Computed values

silicon–chlorine bond cleavage in Si(OH)₃-Cl by HF under aqueous conditions, with 3 extra water molecules treated explicitly, 1 mol L⁻¹ etchant, direct pathway involving no adduct / ωB97M-V/SMD//B3LYP-D4 (remark: this method missed its lab check) / Gibbs free energy of the reactant complex relative to the separated reactants at 25 °C: 18.5 kJ/mol / ΔG‡ relative to separated reactants (Si–F forming, Si–Cl breaking, 2 H transfers, 25 °C): 46.1 kJ/mol / Gibbs energy ΔG of the post-reactive complex relative to the reactants at infinite separation (25 °C): -30.9 kJ/mol
aqueous Ge-O scission with NH₃ as the etching species (Ge(OH)₃-OGe(OH)₃ cluster for GeO₂), plus 3 explicit H2O, etchant conc. 1 M, proceeding associatively / PBE0-D3(BJ)/SMD//B3LYP-D4 (remark: this method missed its lab check) / Gibbs free energy of the reactant complex relative to the separated reactants at 25 °C: 2.9 kJ/mol / Gibbs energy of activation Δ‡G for TS1 measured from the isolated reactants (formation of the Ge-N bond, 25 °C): 27.5 kJ/mol / Gibbs energy change from the separated reactants to the first intermediate (adduct) at 25 °C: 1.9 kJ/mol / Gibbs free energy of TS2 (Ge–O bond formation) relative to the separated reactants at 25 °C: 34.1 kJ/mol / relative Gibbs energy of the adduct INT2 (25 °C, separated reactants as zero): 27.9 kJ/mol / free energy of the third transition state (2 hydrogen transfers) relative to the isolated reactants at 25 °C: 56.6 kJ/mol
oxidation of the Si–Ge bond in SiH₂(GeH₃)-GeH₃ (a cluster model of SiGe) by aqueous H₂O₂ in the presence of H₃O⁺, 3 additional explicit water molecules, 1 M preassociated etchant, single-step oxidation / LC-ωPBE-D3(BJ)/SMD//B3LYP-D4 (remark: this method missed its lab check) / Gibbs free energy of the reactant complex relative to the separated reactants at 25 °C: 17.1 kJ/mol / Gibbs energy of the transition state relative to the separated reactants (Si-O forms, Ge-O forms, Si-Ge breaks, O-O breaks and 2 H transfers, 25 °C): 149.2 kJ/mol / Gibbs energy ΔG of the post-reactive complex relative to the reactants at infinite separation (25 °C): -411.0 kJ/mol
Si–O bond cleavage in Si(OH)₂F-OSiH₃ (a cluster model of SiO₂) by OH⁻ in aqueous solution, no further explicit waters, etchant at 1 mol/L, associative path / r2SCAN-D4/SMD//B3LYP-D4 (remark: this method missed its lab check; with so few waters the separated reactants lie too high, so the etchant seems too reactive) / Gibbs free energy of the reactant complex relative to the separated reactants at 25 °C: -73.5 kJ/mol / free energy of TS1 (Si–O formation with H transfer) relative to the isolated reactants at 25 °C: -18.4 kJ/mol / ΔG(separated reactants → intermediate adduct) at 25 °C: -85.3 kJ/mol / free energy of the second transition state (Si–O bond breaking) relative to the isolated reactants at 25 °C: -46.1 kJ/mol / Gibbs energy ΔG of the post-reactive complex relative to the reactants at infinite separation (25 °C): -70.1 kJ/mol
the aqueous oxidation of the Si-H bond of Si(SiH3)(CH3)(OH)-H (a cluster model of silicon with carbon) by peracetic acid, 3 further explicit waters, etchant at 1 mol/L, multistep oxidation / PBE0-D3(BJ)/SMD//B3LYP-D4 (remark: this method missed its lab check) / Gibbs free energy of the reactant complex relative to the separated reactants at 25 °C: 16.5 kJ/mol / Gibbs energy of activation Δ‡G for TS1 measured from the isolated reactants (formation of the Si-O bond, 25 °C): 96.8 kJ/mol / ΔG(separated reactants → intermediate adduct) at 25 °C: 80.4 kJ/mol / ΔG‡ of TS2 measured from the separated reactants at 25 °C (H–O formation with Si–H and O–O scission): 103.5 kJ/mol / Gibbs energy ΔG of the post-reactive complex relative to the reactants at infinite separation (25 °C): -434.0 kJ/mol
HF₂⁻-induced rupture of the Si–Cl bond of SiH₃-Cl in aqueous media, plus 3 explicit H2O, etchant conc. 1 M, proceeding associatively / PBE0-D3(BJ)/SMD//B3LYP-D4 (remark: this method missed its lab check) / Gibbs free energy of the reactant complex relative to the separated reactants at 25 °C: 14.3 kJ/mol / ΔG(separated reactants → intermediate adduct) at 25 °C: -16.0 kJ/mol / Gibbs energy ΔG of the post-reactive complex relative to the reactants at infinite separation (25 °C): -24.8 kJ/mol
aqueous Ge-O scission with H₂SO₄ as the etching species (Ge(OH)₃-OGe(OH)₃ cluster for GeO₂), associative mechanism, 3 additional explicit waters, preformed etchant complex at 1 mol/L / r2SCAN-D4/SMD//B3LYP-D4 (remark: this method missed its lab check) / Gibbs free energy of the reactant complex relative to the separated reactants at 25 °C: 1.7 kJ/mol / free energy of TS1 (Ge–O formation with H transfer) relative to the isolated reactants at 25 °C: 14.7 kJ/mol / Gibbs energy change from the separated reactants to the first intermediate (adduct) at 25 °C: 0.9 kJ/mol / relative Gibbs energy of the adduct INT2 (25 °C, separated reactants as zero): 25.9 kJ/mol / Int3 adduct free energy vs. free reactants (25 °C): 26.7 kJ/mol / Gibbs energy ΔG of the post-reactive complex relative to the reactants at infinite separation (25 °C): 14.7 kJ/mol
H₃O⁺-assisted cleavage of the Si–N bond of Si(NH₂)₃-N(SiH₃)₂ (a Si3N4 model cluster) by H₃PO₄ in water, associative mechanism, 3 additional explicit waters, preformed etchant complex at 1 mol/L / PBE0-D3(BJ)/SMD//B3LYP-D4 (remark: this method missed its lab check) / Gibbs free energy of the reactant complex relative to the separated reactants at 25 °C: -43.1 kJ/mol / Gibbs energy of activation Δ‡G for TS1 measured from the isolated reactants (formation of the Si-O bond, 25 °C): -21.0 kJ/mol / Gibbs energy change from the separated reactants to the first intermediate (adduct) at 25 °C: -104.5 kJ/mol / relative Gibbs energy of the adduct INT2 (25 °C, separated reactants as zero): -87.0 kJ/mol / G_rel of the 3rd TS (Si-O bond-forming step, T = 25 °C, zero at separated reactants): -75.5 kJ/mol / Int3 adduct free energy vs. free reactants (25 °C): -115.1 kJ/mol